Simulation summary

Compound & Space group & Theory & Formation energy [eV/atom] \\
\hline
C2 F5 N2 Sb1 & Cmcm & HSE06+D3 & -1.08 \\